Computed values

r2SCAN with half a core hole predicts that an O atom (neighbours Ga at 1.84 Å (which has 4 O), Ga at 2.01 Å (4 O), Zn at 2.05 Å (5 O), Ga at 2.23 Å (5 O); 2.58 Å from the defect) at an O vacancy (charge +2; the missing O was bonded to 3 Ga; nearest metals Ga at 2.1 Å, Ga at 2.6 Å, Ga at 2.7 Å, Ga at 2.9 Å and Ga at 3.8 Å) in amorphous Ga-Zn oxide (Ga:Zn = 5:1) (1 eV broadening, energy scale calibrated to ZnO's measured peak) (remark: such values missed their lab check; a learned potential made the glass; includes a lasting rearrangement of the glass) has an O K-edge XANES onset energy at σ = 0.25 Mb of 532.17 eV, a centroid energy of the O K-edge absorption spectrum between 528 and 548 eV of 538.98 eV, an energy position of peak 1 of 3 in the O K-edge X-ray absorption near-edge structure of 535.0 eV, an energy position of oxygen K-edge XANES peak 2 of 3 of 537.5 eV and a photon energy at the 3rd of 3 O K-edge absorption maxima of 539.3 eV.